Calculations on Si2Cl6 adsorbed on bare monoclinic HfO2(001) (coverage 0.95 per nm², reacted: split into Si2Cl4 (on O) and 2 × Cl (on Hf), 2 Si-Cl bonds opened) with r2SCAN+rVV10 (remark: not checked against measurements; the surface is metastable, as it has a lower form; other products may be lower) yield a reactive adsorption energy from the gas (negative if exothermic) of -5.07 eV.
Calculations on WCl₅/GaN(10-10), clean surface (coverage 1.01 per nm², reacted: split into WCl4 (on Ga and N) and Cl (on Ga), 1 W-Cl bond opened) with HSE06-D3//r2SCAN+rVV10 (remark: not checked against measurements; other products may be lower) yield a reactive adsorption energy from the gas (negative if exothermic) of -5.03 eV.